We ran HSE on molybdenite (MoS2) (P63/mmc) and found that its computed width of the largest electronic gap close to E_F is 1.457 eV and its computed energy gap between occupied and unoccupied states is 1.457 eV. We ran HSE on H replacing F in barium magnesium fluoride (Ba2MgF6) (P-3m1) (1 out of 18) and found that its computed width of the largest electronic gap close to E_F is 6.924 eV and its computed energy gap between occupied and unoccupied states is 6.924 eV.